First-principles data

Compound  Theory  Remark  Result
tetragonal Ba₂CaWO₆(112) on top of cubic HfO₂(110), fit 2  r2SCAN+rVV10 with HSE06 band edges  -  ΔEv (Ba₂CaWO₆ relative to HfO₂) -0.253 eV; ΔEc (Ba₂CaWO₆ relative to HfO₂) -1.44 eV
cubic RbH(110) on top of orthorhombic Al₂TiO₅(010)  r2SCAN+rVV10 with HSE06 band edges  -  ΔEv (RbH relative to Al₂TiO₅) 3.00 eV; ΔEc (RbH relative to Al₂TiO₅) 2.18 eV
HfO₂(110) (Pca2₁) on top of cubic BaSnO₃(110)  r2SCAN+rVV10 with HSE06 band edges  -  ΔEv (HfO₂ relative to BaSnO₃) -0.128 eV; ΔEc (HfO₂ relative to BaSnO₃) 3.33 eV
cubic ZnSe(111)A on top of rhombohedral Sr₂NBr(0001), fit 2  r2SCAN+rVV10 with HSE06 band edges  -  ΔEv (ZnSe relative to Sr₂NBr) -1.56 eV; ΔEc (ZnSe relative to Sr₂NBr) -2.10 eV
orthorhombic CaSc₂O₄(100) on top of hexagonal ZnO(10-10)  r2SCAN+rVV10 with HSE06 band edges  -  ΔEv (CaSc₂O₄ relative to ZnO) 0.0201 eV; ΔEc (CaSc₂O₄ relative to ZnO) 2.69 eV
Fm-3m SrO(100) on Pmc21 ScAlN2(110) [wurtzite (10-10)], fit 3  r2SCAN+rVV10 with HSE06 band edges  -  ΔEv (SrO relative to ScAlN₂) -1.12 eV; ΔEc (SrO relative to ScAlN₂) -0.553 eV
cubic PbS(110) on top of trigonal SiO₂(01-11)  r2SCAN+rVV10 with HSE06 band edges  -  ΔEv (PbS relative to SiO₂) 3.98 eV; ΔEc (PbS relative to SiO₂) -3.44 eV
R-3m KErTe2(10-14) on P42/mnm TiO2(100)  r2SCAN+rVV10 with HSE06 band edges  4f levels left out  ΔEv (KErTe₂ relative to TiO₂) 3.25 eV; ΔEc (KErTe₂ relative to TiO₂) 1.52 eV
trigonal SrZn₂As₂(0001) on top of cubic GaAs(111)A, fit 3  r2SCAN+rVV10 with HSE06 band edges  -  ΔEv (SrZn₂As₂ relative to GaAs) 0.217 eV; ΔEc (SrZn₂As₂ relative to GaAs) -0.00114 eV
cubic La₂Hf₂O₇(110) on top of orthorhombic Ba₂ZnSb₂(110), fit 2  r2SCAN+rVV10 with HSE06 band edges  -  ΔEv (La₂Hf₂O₇ relative to Ba₂ZnSb₂) -4.07 eV; ΔEc (La₂Hf₂O₇ relative to Ba₂ZnSb₂) 1.22 eV
cubic ZnSe(110) on top of cubic ThO₂(110)  r2SCAN+rVV10 with HSE06 band edges  -  ΔEv (ZnSe relative to ThO₂) 2.39 eV; ΔEc (ZnSe relative to ThO₂) -1.30 eV
monoclinic La₂SiO₅(010) on top of cubic ZnTe(110)  r2SCAN+rVV10 with HSE06 band edges  -  ΔEv (La₂SiO₅ relative to ZnTe) -2.11 eV; ΔEc (La₂SiO₅ relative to ZnTe) 2.10 eV
rhombohedral YOF(01-12) on top of cubic LiI(110), fit 3  r2SCAN+rVV10 with HSE06 band edges  -  ΔEv (YOF relative to LiI) -2.33 eV; ΔEc (YOF relative to LiI) -0.630 eV
cubic BaSnO₃(100) on top of cubic CaO(100)  r2SCAN+rVV10 with HSE06 band edges  -  ΔEv (BaSnO₃ relative to CaO) -0.674 eV; ΔEc (BaSnO₃ relative to CaO) -3.40 eV
tetragonal MgH₂(100) on top of hexagonal MoTe₂(0001)  r2SCAN+rVV10 with HSE06 band edges  -  ΔEv (MgH₂ relative to MoTe₂) -1.83 eV; ΔEc (MgH₂ relative to MoTe₂) 1.84 eV
rhombohedral KYS₂(0001) on top of cubic Ge(100), fit 2  r2SCAN+rVV10 with HSE06 band edges  -  ΔEv (KYS₂ relative to Ge) -0.551 eV; ΔEc (KYS₂ relative to Ge) 2.03 eV
rhombohedral RhF₃(10-14) on top of cubic CaO(100)  r2SCAN+rVV10 with HSE06 band edges  -  ΔEv (RhF₃ relative to CaO) -0.281 eV; ΔEc (RhF₃ relative to CaO) -2.39 eV
monoclinic Bi₂O₃(010) on top of orthorhombic BaZnOS(110)  r2SCAN+rVV10 with HSE06 band edges  -  ΔEv (Bi₂O₃ relative to BaZnOS) -0.541 eV; ΔEc (Bi₂O₃ relative to BaZnOS) -0.859 eV
tetragonal Sr₃Ti₂O₇(001) on top of cubic BN(100)  r2SCAN+rVV10 with HSE06 band edges  -  ΔEv (Sr₃Ti₂O₇ relative to BN) -2.33 eV; ΔEc (Sr₃Ti₂O₇ relative to BN) -4.67 eV
cubic NaCl(100) on top of monoclinic TaON(111)  r2SCAN+rVV10 with HSE06 band edges  -  ΔEv (NaCl relative to TaON) -1.12 eV; ΔEc (NaCl relative to TaON) 2.49 eV
hexagonal SrAgP(10-10) on top of orthorhombic MoO₃(100)  r2SCAN+rVV10 with HSE06 band edges  -  ΔEv (SrAgP relative to MoO₃) 3.10 eV; ΔEc (SrAgP relative to MoO₃) 0.842 eV
F-43m BP(111)B on Fm-3m CaF2(111)  r2SCAN+rVV10 with HSE06 band edges  -  ΔEv (BP relative to CaF₂) 5.67 eV; ΔEc (BP relative to CaF₂) -1.88 eV
orthorhombic BeO₂H₂(001) on top of hexagonal BeO(11-20)  r2SCAN+rVV10 with HSE06 band edges  -  ΔEv (BeO₂H₂ relative to BeO) 0.344 eV; ΔEc (BeO₂H₂ relative to BeO) -1.65 eV
cubic CaO(100) on top of orthorhombic BaBr₂(100)  r2SCAN+rVV10 with HSE06 band edges  -  ΔEv (CaO relative to BaBr₂) 2.22 eV; ΔEc (CaO relative to BaBr₂) 2.34 eV